compound & space group & functional & average of the 4 shortest interatomic distances from the Cu site [Å] \\
\hline
Cu2Sn2AsBiSb2 & C2 & r2SCAN & 2.543 \\
Pd3CuAg2O6 & P2/m, No. 10 & r2SCAN & 1.919 \\
Cu2CdSiSe2Te2 & C2, No. 5 & PBEsol & 2.468 \\